a 180° domain wall of (100) orientation in HfO2 in its polar orthorhombic Pca2_1 structure (with the tetragonal pattern kept and the polar layers shifted by half a cell, strained across the polar axis by 0% along a and -1.5% along b) was studied in HSE06 on r2SCAN+rVV10 geometries (remark: not checked against measurements; no true barrier, as the top lies below an end in this method), where its barrier for the whole wall to move one step, with oxygen staying in its cation tetrahedron equals -3.0 mJ/m².